Simulation summary

Formula; Space group; Case; Functional; Result
LiLaSn2; Cmcm, no. 63; -; PBEsol+SOC; "resistivity at 300 K (a) 38 μΩ cm; resistivity at 300 K (b) 140 μΩ cm; resistivity at 300 K (c) 37 μΩ cm"
Li2Ag3PuO6; C2/m, no. 12; at 300 K; DFT-r2SCAN; "frequency below which heat is carried (50%) 45 cm-1; frequency below which heat is carried (90%) 134 cm-1"